First-principles data

When the V_O-Y_Hf associate in HZO in Pc (polar orthorhombic phase, alternating Hf/Zr (001) layers, charge state 0, S = 1/2, O site coordinated by 2 Hf and 1 Zr (average distance 2.11 Å), approximately C1 symmetry) is calculated with DD-PBE0 on HSE06 geometries, the net spin magnetization summed over all Hf sites is 0.15 electrons, the net spin magnetization summed over all O sites is 0.35 electrons, the net spin magnetization summed over all Y sites is 0.19 electrons and the net spin magnetization summed over all Zr sites is 0.30 electrons.

We ran HSE06 hybrid DFT on S on O's site next to W on Hf's site in monoclinic HfO2 in P21/c (charge +1, spin 1/2, on the O site with 4 Hf at a mean 2.20 Å, about C1 symmetry) and found that its net spin magnetization summed over all Hf sites is 0.04 electrons, its net spin magnetization summed over all O sites is 0.18 electrons, its net spin magnetization summed over all S sites is 0.03 electrons and its net spin magnetization summed over all W sites is 0.74 electrons.

When a vanadium atom occupying a Hf lattice site in hafnium silicate in I4₁/amd (charge q = -1, electron spin 1, symmetry ≈ Cs) is calculated with DD-PBE0 on HSE06 geometries, the net spin magnetization summed over all Hf sites is 0.01 electrons, the net spin magnetization summed over all O sites is 0.09 electrons, the net spin magnetization summed over all Si sites is 0.01 electrons and the net spin magnetization summed over all V sites is 1.90 electrons.